Computed values

r2SCAN+rVV10 predicts that the band of the bend of CH bonded to three C (the higher in wavenumber of 2 such; 24 modes per cell) on diamond(100)-(2×1), with one H on each dimer atom (1.0 nm² cell) (remark: not checked against measurements) has an infrared intensity (per cell, field normal to the surface) of 0.1 km/mol. RPBE predicts that Ru substituting for Si at the coincidence interface of Si-terminated CoSi2(111) with Ta-terminated WC-type TaN(0001) (one solute atom per 0.86 nm², matched at 7:12 surface cells, rotated by 10.9°, TaN strained by -2.2% and -2.2%) (remark: the same calculation in r2SCAN missed its lab check; an idealized interface, with no sites tried inside the TaN; may depend strongly on the coverage; the conductor would break within itself first) has a Rice-Wang change in the work of separation per solute atom (negative if embrittling) (solute on the CoSi2 fracture surface) of 0.26 eV. rev-vdW-DF2 gives an ordered monolayer of the thiol C6H6S (R-SH → RS* + H*, R = phenyl, H* on a surface anion) on bare α-Al2O3(1-102) slab (2.74 molecules per nm², 2 per cell) (remark: this kind of calculation missed its lab check; such changes were mostly too negative) a change in work function on coating (the step in the vacuum level, with no band bending) of 0.00 eV. B2GP-PLYP-D3(BJ)//ωB97X-D3(BJ) predicts that gaseous MnCp(CO)(NCMe) (name: (acetonitrile)(carbonyl)(cyclopentadienyl)manganese) (remark: not checked against measurements; a ground state's spin is unsure; spin-contaminated) has a vertical ionization energy of 5.50 eV, an adiabatic ionization energy of 4.90 eV and an anion vertical detachment energy (the anion is rearranged) of 1.34 eV. harmonic transition-state theory on r2SCAN+rVV10//rev-vdW-DF2 predicts that the reaction Ta(CH3O)2(NH2)* → Ta(CH3O)2(NH)* + H* on N-terminated ε-TaN(10-11) (remark: the same calculation in rev-vdW-DF2 missed its lab check on barriers; the barrier may be too low, as DFT didn't follow the whole path) has a log10 of the forward rate constant in s⁻¹ (200 °C) of 8.6, a log10 of the forward rate constant in s⁻¹ (300 °C) of 9.5, a log10 of the forward rate constant in s⁻¹ (400 °C) of 10.2 and a log10 of the backward rate constant in s⁻¹ (300 °C, per site at unit coverages) of -5.6. DD-RSH-CAM gives the Cl_i defect in ordered Mg0.75Cd0.25Te (P-43m, No. 215) (an ordered alloy) (remark: a lower state may be missing; spin-orbit coupling matters here, and is left out; the guest may have taken a host atom's site; this method missed its lab check) a transition level above valence band (+1/-1) of 1.18 eV and a transition level below conduction band (+1/-1) of 2.17 eV. PBE0-D3(BJ)/SMD//B3LYP-D4 predicts that the aqueous SiH2(GeH3)-GeH3 + F⁻ reaction (Si–Ge cleavage, SiGe cluster model) (4 further explicit waters, etchant at 1 mol/L, associative path) (remark: this method missed its lab check) has a Gibbs energy of the product complex relative to the separated reactants (25 °C) of 4.3 kJ/mol. r²SCAN gives HfO2:Ce (Pca2₁, Ce on 12.5% of cation sites) ((111) film at +2% biaxial strain, one quasi-random Hf28Ce4O64 cell, uniform polarization reversal with the polar and spacer layers swapping roles) (remark: not checked against measurements; another path to the same state is lower) a switching barrier of 33.6 meV per formula unit. r²SCAN gives the Fe_B defect in boron nitride (F-43m, No. 216) (charge -1, 4 unpaired electrons) a distance from Fe to N (the 4 nearest N) of 1.83 Å and a stretching force constant between Fe and N (the 4 nearest N) of 19.8 eV/Å². r2SCAN+rVV10 predicts that the reaction Nb-O + HBr → Nb-Br + H-O of one molecule with one Nb-O bond in Nb2O5 in the amorphous state (at one 2.09 Å bond picked for a low transition state, with the attacked Nb bonded to 5 O, and the leaving O to 2 Nb at an angle of 127° to the bond, before the molecule comes) (remark: a learned potential made the glass) has a Bader charge of the attacked Nb of 2.84 e and a Bader charge of the leaving O of -1.09 e. r2SCAN-D4//ωB97X-D3(BJ) gives the gas-phase abstraction Al(CH3)3 + CF3 → Al(CH2)(CH3)2 + CHF3 a reaction enthalpy at 298 K of -26.4 kJ/mol. PBEsol on r2SCAN geometries predicts that the Bi_C defect in titanium(IV) carbide (Fm-3m, No. 225) (remark: not checked against measurements) has a solution energy (against bulk Bi and diamond) of 7.90 eV. RPBE at r2SCAN's lattice predicts that the O_i–O_i pair in hexagonal lanthanum sesquioxide (P-3m1, No. 164) (charge -2, at a 6-fold site of O, C1 symmetry, local vibrational mode: the 2nd highest of 6, mostly of atoms other than the defect's O and O) (remark: its lab check passed, but had no case like this) has a harmonic wavenumber (70-site cell, one k-point) of 584 cm-1. r2SCAN on r2SCAN+rVV10 geometries predicts that a surface Hf atom (bonded to 3 O and 4 F, and to O of the adsorbate; 2.2 Å below the adsorbate-free surface's top heavy atom) beside intact adsorbed O3 on fluorinated monoclinic HfO2(-111), with 18.3 F per nm² (coverage 0.76 per nm²) (remark: the surface is metastable, as it has a lower form) has a Bader charge of Hf (ground state) of 2.71 e and a Bader charge of Hf (with the core hole, counting its charge) of 2.89 e. r2SCAN ΔSCF gives an In atom (with a share of the trapped electrons; neighbours O at 2.11, 2.18 and 2.20 Å; nearest metal Zn at 2.90 Å; 1.57 Å from the defect) at an O vacancy (charge 0; the missing O was bonded to 2 In and 2 Zn; nearest metals In at 1.6 Å, Zn at 1.9 Å, In at 2.2 Å, Zn at 2.7 Å and In at 3.8 Å) in amorphous In-Zn oxide (In:Zn = 5:1) (remark: not checked against measurements; a learned potential made the glass; it may ionize in a larger cell) a core-level In 3d binding-energy shift (relative to its element's mean in the defect-free film) of -0.17 eV. GGA-PBEsol predicts that a cluster of 5 Co atoms on pristine, unpassivated wurtzite ZnO(10-10) (lowest form found, unreacted with the surface) (remark: the same calculation in r2SCAN+rVV10 missed its lab check; rests on an intact structure that is metastable against reacting with the surface) has a binding energy per atom against isolated adatoms (positive if bound) of 0.95 eV, an energy to detach one atom as an isolated adatom of 1.61 eV, an energy per atom relative to the bulk metal of 1.84 eV, a binding energy per atom against free atoms (positive if bound) of 3.98 eV and an energy to split into adsorbed clusters of 3 and 2 atoms of 1.84 eV. rev-vdW-DF2 on r2SCAN+rVV10 geometries predicts that single Mg atom on free-standing monolayer 1H-MoSe2 with a V_MoSe3 vacancy complex (one Mo and three neighbouring Se, cut from the upper face) (remark: the same calculation in r2SCAN+rVV10 missed its lab check) has a binding energy (at its deepest site, against the free atom, positive if bound) of 2.32 eV, an energy relative to the free atom (at the transition state for passing through) of -1.99 eV, an energy relative to an adatom on the pristine sheet (at its deepest site) of -1.98 eV and an energy relative to an adatom on the pristine sheet (at the transition state for passing through) of -1.65 eV. r2SCAN with semicore states predicts that a Ga atom (bonded to 5 O at 1.88 to 2.04 Å) in amorphous GaZnO_x (Ga/Zn = 5/1) (defect-free, quenched sample 5) (remark: such values missed their lab check; a learned potential made the glass) has a quadrupole coupling C_Q of ⁷¹Ga of 15.5 MHz. LDA on r2SCAN+rVV10 geometries predicts that a freestanding (001)-oriented ZrO2 thin film 6 cation layers thick, cut from the ferroelectric orthorhombic Pca2_1 phase (polar axis c, 1×2 cell, with 2 × (OH⁻ added on the positive face and H⁺ added on the negative face), doped with 2 Lu for Zr and 1 O vacancy per 53 Å² cell, dopants in the outermost cation layer at the polarization's positive face) (remark: not checked against measurements; sensitive to the arrangement of H) has a change on doping in the vacuum-level step (polarization's positive face minus polarization's negative face) of 0.51 eV. LAK on r2SCAN geometries gives a Zn atom (bonded to 4 O at 1.93 to 2.03 Å) in amorphous GaZnO_x (Ga/Zn = 1/5) (defect-free, quenched sample 7) (remark: such values missed their lab check; a learned potential made the glass) a quadrupole coupling C_Q of ⁶⁷Zn of 14.6 MHz. HSE06-D3(BJ)//r2SCAN+rVV10 gives the etch step Br2(g) → Br (held as an anion, near the surface but with no covalent bond to it) + Br (on a further Ge and a further Ge), with the surface's Ge-Ge parted (the first reaction of Br2 near the Ge-Ge back bond of (*Ge)2GeBr2; once the site has reacted with 1 HBr) on Ge(100)-2×1 with the dangling bond of every dimer atom saturated by one H (1.28 nm² cell) (remark: its k-points omit Γ, so the gap may be too wide) a calculated gap of the thin slab with its surface states (before the step) of 1.85 eV, a highest occupied level of the slab (before the step, relative to vacuum) of -5.42 eV, a lowest unoccupied level of the slab (before the step, relative to vacuum) of -3.57 eV, a calculated gap of the thin slab with its surface states (at the transition state) of 1.47 eV and a calculated gap of the thin slab with its surface states (with the products adsorbed) of 1.70 eV. spin-polarized r2SCAN+rVV10 on geometries relaxed without spin predicts that a shorted capacitor of tetragonal (P4mm) BaTiO3 (001) between VN(001) electrodes (16 cation planes thick, ending in TiO2 below and BaO above, rock-salt VN strained to fit the film, abrupt single-domain model, at the top electrode) (remark: the same calculation in r2SCAN+rVV10 missed its lab check; carriers spilled into the film in r2SCAN+rVV10, so barriers and fields reflect a pinned band edge, not the interface; includes any change in the interface's bonding) has a change in the electron barrier on polarization switching (pointing away from the electrode minus toward it) of -0.33 eV. non-spin-polarized r2SCAN+rVV10//rev-vdW-DF2 in VASP predicts that the reaction Al(N(CH3)2)(C2H5)2* → Al(N(CH3)2)(C2H5)* + C2H5* on D023-ZrAl3(110) (remark: the same calculation in rev-vdW-DF2 missed its lab check; these minima needn't be the lowest) has a forward barrier from the local minimum just before the transition state of 0.259 eV and a reverse barrier from the local minimum just after the transition state of 0.238 eV. r²SCAN gives B_i in the interfacial region of Si4O5N2 on Si(001) (0.5 Å into the amorphous Si4O5N2 from interface 2, bonded to 1 O + 2 Si at charge +1, bonded to 1 N + 1 O + 1 Si at charge -1) (remark: one site in one model; includes a wider rearrangement of the stack; its depth differs with its charge; the same calculation in HSE06 missed its lab check) an effective correlation energy U (charge 0) of -0.27 eV.